DFT results

compound; space group; system; method; remark; result
ordered Hf0.5Zr0.5O2; P-1; Ce(Zr), alloy with ordered site occupancies; r2SCAN meta-GGA; -; "no. of unpaired electrons for defect charge 0 0.0; no. of unpaired electrons for defect charge -1 1; on-site magnetic moment of Ce in the -1 charge state, integrated over the PAW sphere 0.90 μB"
luzonite Ga0.75Al0.25As; -; Mo(Ga), alloy with ordered site occupancies; r2SCAN meta-GGA; the spin is unsure; "no. of unpaired electrons for defect charge +1 2; no. of unpaired electrons for defect charge -1 0.0; on-site magnetic moment of Mo in the +1 charge state, integrated over the PAW sphere 1.72 μB"
zinc-blende ZnS; F-43m; P on Zn's site; r2SCAN meta-GGA; -; "no. of unpaired electrons for defect charge +3 0.0; no. of unpaired electrons for defect charge +1 0.0; no. of unpaired electrons for defect charge 0 1; no. of unpaired electrons for defect charge -1 0.0; no. of unpaired electrons for defect charge -2 1; on-site magnetic moment of P in the 0 charge state, integrated over the PAW sphere 0.33 μB"
cristobalite-like GeSe2; I-42d; Cu on Ge's site; r2SCAN+rVV10; the spin is unsure; "no. of unpaired electrons for defect charge +2 1; no. of unpaired electrons for defect charge -2 1; no. of unpaired electrons for defect charge -3 0.0; on-site magnetic moment of Cu in the +2 charge state, integrated over the PAW sphere 0.22 μB; on-site magnetic moment of Cu in the -2 charge state, integrated over the PAW sphere 0.33 μB"
cubic ordered Mg0.75Cd0.25Te; P-43m; Ti(i), alloy with ordered site occupancies; r2SCAN+rVV10; "the spin is unsure; a lower state may be missing"; "no. of unpaired electrons for defect charge +3 1; no. of unpaired electrons for defect charge +2 2; no. of unpaired electrons for defect charge +1 3; no. of unpaired electrons for defect charge 0 2; on-site magnetic moment of Ti in the +3 charge state, integrated over the PAW sphere 0.94 μB; on-site magnetic moment of Ti in the +2 charge state, integrated over the PAW sphere 1.63 μB"
cubic lanthanum oxide; -; Br(O); r2SCAN meta-GGA; -; "no. of unpaired electrons for defect charge +1 0.0; no. of unpaired electrons for defect charge 0 1"
ceria (CeO2); -; Au(i); r2SCAN meta-GGA; "the spin is unsure; a lower state may be missing"; "no. of unpaired electrons for defect charge +5 0.0; no. of unpaired electrons for defect charge +4 1; no. of unpaired electrons for defect charge +3 0.0; no. of unpaired electrons for defect charge +1 0.0; no. of unpaired electrons for defect charge 0 1; on-site magnetic moment of Au in the +4 charge state, integrated over the PAW sphere 0.23 μB"
triclinic ordered GeSe0.75S0.25; P-1; Ir(Ge), ordered alloy, Wyckoff position 2i with 1 S and 2 Se neighbors at an average distance of 2.53 Å; r2SCAN+rVV10; the spin is unsure; "no. of unpaired electrons for defect charge +1 0.0; no. of unpaired electrons for defect charge 0 1; no. of unpaired electrons for defect charge -1 0.0; no. of unpaired electrons for defect charge -2 1; no. of unpaired electrons for defect charge -3 0.0; on-site magnetic moment of Ir in the 0 charge state, integrated over the PAW sphere 0.28 μB"
cubic ordered AlSb0.125As0.875; F-43m; Ge(As), ordered-alloy host, Wyckoff position 24g, coordinated by 4 Al atoms (mean bond length 2.47 Å); r2SCAN meta-GGA; -; "no. of unpaired electrons for defect charge 0 1; no. of unpaired electrons for defect charge -1 0.0; on-site magnetic moment of Ge in the 0 charge state, integrated over the PAW sphere 0.12 μB"
ferroelectric lithium niobate; -; Ag(Nb); r2SCAN meta-GGA; the spin is unsure; "no. of unpaired electrons for defect charge +6 2; no. of unpaired electrons for defect charge +4 2; no. of unpaired electrons for defect charge +3 1; no. of unpaired electrons for defect charge 0 0.0; no. of unpaired electrons for defect charge -1 1; no. of unpaired electrons for defect charge -3 1"
rhombohedral LaAlO3; R-3c; interstitial C; r2SCAN meta-GGA; "the spin is unsure; a lower state may be missing"; "no. of unpaired electrons for defect charge +4 0.0; no. of unpaired electrons for defect charge +3 1; no. of unpaired electrons for defect charge +2 0.0; no. of unpaired electrons for defect charge +1 1; no. of unpaired electrons for defect charge 0 2; no. of unpaired electrons for defect charge -1 1"
wurtzite indium nitride; P63mc; Au(In); r2SCAN meta-GGA; the spin is unsure; "no. of unpaired electrons for defect charge +2 0.0; no. of unpaired electrons for defect charge +1 3; on-site magnetic moment of Au in the +1 charge state, integrated over the PAW sphere 0.73 μB"
yttrium aluminum garnet (YAG); -; Ag(Y); r2SCAN meta-GGA; the spin is unsure; "no. of unpaired electrons for defect charge +2 2; no. of unpaired electrons for defect charge -1 1; no. of unpaired electrons for defect charge -2 0.0; on-site magnetic moment of Ag in the +2 charge state, integrated over the PAW sphere 0.23 μB; on-site magnetic moment of Ag in the -1 charge state, integrated over the PAW sphere 0.43 μB"
ferroelectric LiTaO3; R3c; interstitial Cu; r2SCAN meta-GGA; "the spin is unsure; a lower state may be missing; the guest may have taken a host atom's site"; "no. of unpaired electrons for defect charge +3 2; no. of unpaired electrons for defect charge +2 1; no. of unpaired electrons for defect charge +1 0.0; on-site magnetic moment of Cu in the +3 charge state, integrated over the PAW sphere 0.94 μB; on-site magnetic moment of Cu in the +2 charge state, integrated over the PAW sphere 0.68 μB"
zinc-blende indium phosphide; -; N(i); r2SCAN+rVV10; "the spin is unsure; a lower state may be missing"; "no. of unpaired electrons for defect charge +2 1; on-site magnetic moment of N in the +2 charge state, integrated over the PAW sphere 0.33 μB"
InAl3As4; P-43m; interstitial Fe, an ordered alloy; r2SCAN meta-GGA; a lower state may be missing; "no. of unpaired electrons for defect charge +2 4; no. of unpaired electrons for defect charge +1 3; no. of unpaired electrons for defect charge 0 2; on-site magnetic moment of Fe in the +2 charge state, integrated over the PAW sphere 3.16 μB; on-site magnetic moment of Fe in the +1 charge state, integrated over the PAW sphere 2.70 μB; on-site magnetic moment of Fe in the 0 charge state, integrated over the PAW sphere 2.17 μB"